Computed values

W5Mo in Cmmm, (010) surface, 6.8 Å film | GGA-PBEsol (remark: doubtful: it includes the strain energy of another functional's geometry) | surface energy: 3.64 J/m²
barium hydride chloride, (100) film, approx. thickness 9 Å, Pb instead of the outermost Ba | GGA-PBE | calculated smallest direct gap: 2.365 eV
titanium(II) hydride, (101) film, approx. thickness 8 Å, F instead of the outermost H | GGA-PBE | density of states within about 0.2 eV of the Fermi level: 0.564 states/eV per atom
ordered PbSe0.75S0.25, sheet | r²SCAN | ionization potential: 4.58 eV